formula; symmetry; system; functional; remark; result
reaction Hf(MeCp)(NH)* → Hf(NH)* + (MeCp)* on Hf/N-terminated HfN(100); -; -; rev-vdW-DF2; close to its periodic image, so may depend on the cell's size; "Hf-C separation at the saddle point for the dissociating bond 3.83 angstrom; modulus of the imaginary harmonic frequency of the transition structure on a rigid slab 50 cm⁻¹; net atomic Bader charges summed over the adsorbate in the transition state -0.86 e; zero-point energy correction to the forward activation energy -0.04 eV"
nickel disilicide; Fm-3m, No. 225; copper diffusion by exchange with a vacancy, occupying the Ni lattice site, associated with a missing Ni atom; RPBE on r²SCAN geometries; not checked against measurements; binding energy of the solute–vacancy pair (positive values mean binding) 0.10 eV
bare (100) face of Si with tilted dimers in p(2×2) periodicity; -; one impact of a neutral 25 eV F atom, at normal incidence, lateral offsets 1.79 Å from Si at the top and 0.84 Å from Si 1.4 Å down from the top, surface at 0 K, at F_max on the projectile; r²SCAN molecular dynamics; one trajectory, not a mean; "force acting on the projectile 42.1 eV/Å; instantaneous distance of the projectile from the nearest silicon atom 1.22 angstrom; signed depth of the projectile from the uppermost host atom (positive downward) 0.77 angstrom; E_kin of the projectile 16.98 eV"
(101)-oriented alpha-cristobalite SiO2 with a silanol number of 4.9 OH/nm2 (all single silanols); -; "reaction O-Si(NCO)3* + NH3 → O-Si(NCO)2(NH2)* + HNCO (co-reactant's ligand exchange; following O-H* + Si(NCO)4 → O-Si(NCO)3* + HNCO; the grafted Si is bonded to one O of the surface), periodic cell with a 1.63 nm² cross section"; HSE06-D3(BJ)//r²SCAN+rVV10; the reference surface relaxed to a lower form; "calculated E_gap (thin slab, incl. surface states, before reaction) 7.57 eV; pre-reaction HOMO level of the slab relative to E_vac -8.79 eV; slab LUMO energy relative to vacuum before the reaction step -1.21 eV"
uncovered (111) face of aluminum; -; "band of the rock of CH3 bonded to N (the 2nd highest in wavenumber of 3 such; 4 modes per cell) at the reacting site after the step Hf(NMe2)4 → Hf(NMe2)3* + NMe2*, lateral cell size 1.1 nm²"; r²SCAN+rVV10; "such values missed their lab check in r2SCAN+rVV10; the product may have lower forms"; "lowest harmonic normal-mode frequency within the band 1138 cm⁻¹; position of the band's highest-lying mode in the harmonic approximation 1158 cm⁻¹"
red copper oxide; Pn-3m, No. 224; substitutional zinc on the copper site, charge state -1; r²SCAN; such values missed their lab check; "ΔE_B(O 1s) relative to the perfect crystal (initial state, mean of 2 atoms 2.0 Å from the defect centre) -0.78 eV; ΔE_B(O 1s) relative to the perfect crystal (initial state, mean of 2 atoms 3.2 Å from the defect centre) -0.58 eV; defect-induced change in the 1s binding energy of one oxygen atom 3.4 Å from the center of the defect (initial-state model, relative to the perfect crystal) -0.45 eV"
gallium zinc oxide (amorphous, 1 Ga per 5 Zn); -; "O atom (bonded to 4 Zn; 3.49 Å from the defect) at an O vacancy (charge +2; the missing O was bonded to 4 Zn; nearest metals Zn at 2.1 Å, Zn at 2.4 Å, Zn at 2.6 Å, Zn at 3.0 Å and Ga at 3.2 Å)"; r²SCAN; "not checked against measurements; a learned potential made the glass; includes a lasting rearrangement of the glass; without the cell's charged background, about 0.2 eV higher per unit of positive charge; with the core hole its sign may differ"; "O 1s XPS binding energy shift (initial-state approximation) referenced to the mean of all O sites in the defect-free film 0.40 eV; initial-state contribution to the O 1s binding energy shift, referenced to the same atom with no defect present 0.23 eV"
isolated slab with 8 metal-atom layers built from bulk ferroelectric Pca21 ZrO2 in the (011) orientation; -; biaxially strained by -3%, bare surfaces, polar axis [001]; one-shot HSE06 on r²SCAN+rVV10 orbitals and geometries; "this method missed its lab check; it may have no barrier to the lower form; only metastable; the k-mesh can miss a band edge"; "ionization energy (IE) from the bulk VBM at the face with positive polarization charge 7.23 eV; ionization energy from the bulk VBM at the negative polar surface 8.51 eV"
hafnium(IV) silicate; I41/amd, No. 141; substitutional boron on the silicon site paired with substitutional phosphorus on the silicon site, charge +1, spin 1/2, about Cs symmetry, nucleus: O with 1 B at 1.46 Å and 2 Hf at 2.15 to 2.20 Å, 2.5 Å from the atom with the most spin, mean of 2 alike; r²SCAN on HSE06 geometries; in a test radical the isotropic part was over 25% off the all-electron value; "Fermi contact hyperfine coupling a_iso of ¹⁷O -7.55 MHz; electron–nuclear dipolar coupling constant T for ¹⁷O (A∥ = A_iso + 2T) -11.8 MHz"
platinum dialuminide; Fm-3m, No. 225; fluorite lattice, [100] tensile loading under constant 8 GPa hydrostatic confinement, all other strains free to relax, stress and strain as increments from the hydrostatic preload; r²SCAN; -; "transverse strain along [010] at 1% tensile strain -0.4 %; transverse strain along [010] at 2.5% tensile strain -1.0 %; transverse strain along [010] at 5% tensile strain -2.0 %; transverse strain along [010] at 7.5% tensile strain -2.9 %"
titanium disilicide; Cmcm, No. 63; freestanding [100]-oriented nanowire, 0.45 nm in diameter,, TiSi3 per period, 4 atoms in total; PBEsol on rescaled r²SCAN geometries; partly reconstructed from the ideal cut; "highest atom-resolved magnetic moment 1.16 μ_B; minimum atomic magnetic moment m_min (negative when opposite to the largest moment) -0.02 μ_B; sum of local magnetic moments per 4-atom cell 1.11 μ_B"
GaSb (F-43m) with O on 1.56% of the Sb sites (2.7×10²⁰ cm⁻³); -; periodic array of neutral dopants, at the undoped r2SCAN+rVV10 lattice, site symmetry 3m, no spin-orbit coupling; LAK on r²SCAN geometries; "not checked against measurements; another form is close in energy, and other methods may prefer it"; "calculated center of gravity of the in-gap impurity band relative to the valence-band maximum 0.47 eV; calculated E_bottom(in-gap impurity band) − E_V 0.00 eV; calculated top of the impurity band in the band gap, measured from the valence band maximum 0.61 eV; occupancy of the in-gap impurity band 50 %; O character of the in-gap impurity band 5 %; degree of localisation of the in-gap impurity band on the atoms neighbouring O 27 %"
Ru(0001), with a quarter layer of O in hcp hollows (2×2); -; "C atom (in CH3O; bonded to 3 H and O) of the adsorbed product of the step MeOH → OMe* + H* (MeOH dissociates at a bond to H), coverage 0.99 per nm²"; r²SCAN ΔSCF on r²SCAN+rVV10 geometries; the product may have lower forms; C 1s BE (vs. E_F, one-point calibration to experiment) 285.80 eV
amorphous In-Ga-Zn oxide (In:Ga:Zn = 5:1:6); -; "O atom (bonded to 1 In and 2 Zn; 3.83 Å from the defect) at an O vacancy holding one H (charge -1; as H on metal; the missing O was bonded to 4 In; nearest metals In at 1.5 Å, In at 2.1 Å, In at 2.2 Å, In at 2.5 Å and Zn at 3.7 Å)"; HSE06 on r²SCAN geometries; "such values missed their lab check; a learned potential made the glass; it may ionize in a larger cell; metals trap two of the electrons, and in HSE06 such forms are almost never as stable as charge +1"; electric quadrupole coupling constant C_Q of the O-17 nucleus 4.37 MHz
ScF3(100) at its fivefold site; -; ligand transfer F* + SiHCl(CH3)2 → Cl* + SiHF(CH3)2, which hands Cl to a top Sc atom (originally bonded to 5 F), 1.62 nm² cell; r²SCAN+rVV10; -; Cl-Sc distance of the newly formed bond in the product 2.66 angstrom
indium zinc oxide (amorphous, 1 In per 1 Zn); -; "H atom (neighbours Zn at 1.83 Å (which has 4 O), In at 1.95 Å (5 O), In at 2.00 Å (5 O); nearest O at 2.36 and 2.37 Å) at an O vacancy with one H 4.6 Å away (charge -1; as H on metal; the missing O was bonded to 3 In and 1 Zn; the metals nearest to the vacant site are In at 1.7 Å, In at 2.3 Å, In at 2.5 Å, In at 2.5 Å and Zn at 3.5 Å)"; r²SCAN; "such values missed their lab check, which had only other elements; a learned potential made the glass; it may ionize in a larger cell; metals trap two of the electrons, and in HSE06 such forms are almost never as stable as charge +1"; "electric quadrupole coupling constant C_Q of the ²H nucleus -0.039 MHz; asymmetry parameter of the nuclear quadrupole interaction 0.67"
perovskite-phase KNbO3; -; (111) thin film under +2% biaxial strain, SG Cm, pseudocubic a ≤ b ≤ c, monodomain at 0 K, strain held fixed; LDA; "the same calculation in r2SCAN+rVV10 missed its lab check; the cell is polar, so this may be a frozen ferroelectric's response; r2SCAN+rVV10 missed a lab check of how strain shifts anatase's soft mode"; "P_ind normal to the film (E = 1 MV/cm, softer sense) 4.18 μC/cm²; capacitive energy density at 1 MV/cm (E ⊥ film plane, softer bias direction) 2.08 J/cm³"
monoclinic hafnium(IV) oxide; -; substitutional sulfur on the oxygen site paired with substitutional tantalum on the hafnium site, most stable geometry for each charge state; DD-r²SCAN; not checked against measurements; "ΔV_rel (q = -1, E_F = E_V) 4.9 Å3; relaxation volume in charge state -1 with the Fermi level at the conduction band minimum 3.7 Å3"
wurtzite beryllium monoxide; P63mc, No. 186; substitutional boron on the beryllium site paired with substitutional boron on the beryllium site, charge 0, C1 symmetry, local vibrational mode: the 2nd highest of 2, shared by the defect's B and B; HSE06 at r²SCAN's lattice; "its lab check passed, but had no case like this; may lie within the host's longitudinal optical band"; ω_harm 1106 cm⁻¹
Si substituting for Ru at the coincidence interface of RuAl(110) with Ti-terminated TiN(111); -; one solute per 1.64 nm² of interface, lattice-matched at 13:21 surface cells with a 11.3° twist, mismatch strain of 1.7% and -1.2% taken up by TiN; RPBE; "not checked against measurements; an idealized interface, with no sites tried inside the TiN"; solute binding energy at the most stable site relative to a substitutional site in bulk RuAl, negative if bound -0.40 eV
thermal ALD of CoSi2 with dicarbonyl(cyclopentadienyl)cobalt(I) dosed before SiH2I2 on the (110) face of CoSi2 terminated by both cobalt and silicon; -; doses: 10 Pa for 2 s then 100 Pa for 10 s, with 5 s purges; a mean-field microkinetic model on optB88-vdW//rev-vdW-DF2 (worse than guessing on published processes); "this model missed its lab check; the precursor already loosens a ligand as it lands; the model has no sink for the precursor's carbon, so any that stays limits growth; no growth of CoSi2, with solid C favoured; that may be false, as this functional puts deposition too far uphill"; "net Co atom uptake per ALD cycle at 100 °C 0.00 atoms/nm²; net Si atom uptake per ALD cycle at 100 °C 0.00 atoms/nm²; net Co atom uptake per ALD cycle at 200 °C 0.00 atoms/nm²; net Si atom uptake per ALD cycle at 200 °C 0.00 atoms/nm²; net Co atom uptake per ALD cycle at 300 °C 0.00 atoms/nm²; net Si atom uptake per ALD cycle at 300 °C 0.00 atoms/nm²"
cristobalite-like GeSe2; I-42d; Bi on Ge's site; HSE06; "spin-orbit coupling matters here, and is left out; a charge may not be stable; the host's gap may be too narrow; this method missed its lab check"; "(+1/0) level relative to the valence band maximum 0.78 eV; (+1/0) level's depth below the conduction band minimum 1.66 eV; (0/-1) level relative to the valence band maximum 0.91 eV; (0/-1) level's depth below the conduction band minimum 1.54 eV"
indium gallium oxide (amorphous, 1 In per 2 Ga); -; "Ga atom (bonded to 5 O; 3.69 Å from the defect) at an O vacancy (charge 0; the missing O was bonded to 2 In and 1 Ga; nearest metals Ga at 1.6 Å, In at 1.7 Å, In at 2.7 Å, In at 2.9 Å and Ga at 3.4 Å)"; r²SCAN; "not checked against measurements; a learned potential made the glass; with the core hole its sign may differ"; "Ga 1s XPS binding energy shift (initial-state approximation) referenced to the mean of all Ga sites in the defect-free film 0.34 eV; initial-state contribution to the Ga 1s binding energy shift, referenced to the same atom with no defect present 0.23 eV"
W(100) without adsorbates; -; one impact of a neutral 15 eV He atom, normal incidence, impact line 1.18 Å from a top W atom and 1.37 Å from another W atom 1.5 Å below the top, slab at 0 K; r²SCAN+rVV10 on r²SCAN geometries; "not checked against measurements; a longer run might end differently; one trajectory, not a mean; too near zero to tell its sign"; net energy change after the He impact: relaxed slab with the He plus whatever left it at rest, minus pristine slab plus free He 0.37 eV
HfC; Fm-3m; Ag migration by the vacancy mechanism, on C's site, paired with a vacancy of C; r²SCAN; -; "μ(Ag) in the lowest-energy state 0 μ_B; defect relaxation volume in the ground state 16.6 Å3; shortest Ag–Hf interatomic distance in the most stable configuration 2.56 angstrom; shortest Ag–C interatomic distance in the most stable configuration 3.27 angstrom"
amorphous In-Zn oxide (In:Zn = 1:5); -; "Zn atom (bonded to 4 O; 3.67 Å from the defect) at an O vacancy (charge +2; the missing O was bonded to 4 Zn; nearest metals Zn at 1.9 Å, Zn at 2.2 Å, Zn at 2.5 Å, Zn at 2.5 Å and Zn at 3.3 Å)"; r²SCAN; "such values missed their lab check; a learned potential made the glass; the sign means little, as η is near 1"; "⁶⁷Zn NQCC (C_Q) 17.6 MHz; asymmetry parameter of the nuclear quadrupole interaction 0.94"
hexagonal lanthanum sesquioxide; -; substitutional titanium on the lanthanum site, M_tot = 1 μ_B at q = 0, M_tot = 0 μ_B at q = -1, metastable state at q = 0; r²SCAN; "the spin is unsure; such values missed their lab check"; Franck–Condon relaxation energy in charge state 0 after a vertical transition from charge state -1 1.06 eV
HfO2/SiO2 on strained Si0.75Ge0.25(001) lattice-matched in plane to Si; -; "Si atom (bonded to 1 H at 1.49 Å, 2 Si at 2.35 Å and 1 Ge at 2.40 Å; bonded to the added H; 1.5 Å into the Si0.75Ge0.25 from the Si0.75Ge0.25/SiO2 interface at the channel's upper face) at a Si vacancy with added H (charge -1; 2.6 Å into the Si0.75Ge0.25 from the Si0.75Ge0.25/SiO2 interface at the channel's upper face) in a stack"; PBEsol ΔSCF on HSE06 geometries; "atoms' shifts narrowly missed their lab check; one small model of the interface; the alloy is an ordered stand-in; the frozen core made Si's shifts 12% too large in test molecules"; "ΔE_B(Si 2p) with respect to the mean E_B inside the Si0.75Ge0.25 without the defect -0.35 eV; initial-state Si 2p CLS vs. the mean line of the defect-free Si0.75Ge0.25 interior -0.61 eV; screening contribution to the Si 2p core-level shift, referenced to the average inside the Si0.75Ge0.25 without the defect 0.26 eV"
GaF3(01-12) (5-fold-coordinated site); -; top Ga atom (originally bonded to 5 F) carrying 3 Br (the surface has 3 F fewer), lateral cell area of 2.01 nm²; r²SCAN+rVV10; a state may be metastable; "Ga Bader charge 1.69 e; total ligand charge from Bader analysis -1.29 e; Δz(Ga), outward positive 2.45 angstrom; shortest bond length between the Ga atom and the surface 1.87 angstrom; no. of Ga-surface bonds left 2"
single Au atom adsorbed at a close-packed step of Ta(110); -; -; transition-state theory on RPBE with PBEsol's prefactor; the same calculation in r2SCAN+rVV10 missed its lab check on barriers; "per-path rate constant for adatom hopping on the terrace at 25 °C 1.1e+06 s⁻¹; per-path rate constant for adatom hopping on the terrace at 100 °C 1.6e+07 s⁻¹; per-path rate constant for adatom hopping on the terrace at 250 °C 3.7e+08 s⁻¹; per-path rate constant for adatom hopping on the terrace at 400 °C 2.1e+09 s⁻¹"
acac adsorbed on Al-terminated NiAl(100); -; acac: acetylacetonate; r²SCAN+rVV10//rev-vdW-DF2; the same calculation in rev-vdW-DF2 missed its lab check; formation energy (gas-phase references: CH4, H2O, H2) 2.25 eV
(0001)-oriented wurtzite Al0.67Sc0.33N between shorted (111)-oriented platinum electrodes; -; 8 cation monolayers, zigzag cation ordering, fcc Pt electrodes strained to the film's in-plane lattice, abrupt single-domain, electrode metal of the first plane at the top interface swapped for Mo, P pointing from the top interface toward the bottom one; r²SCAN+rVV10; "not checked against measurements; an electrode reconstructed"; P_z(film center)/P_z(bulk) 107 %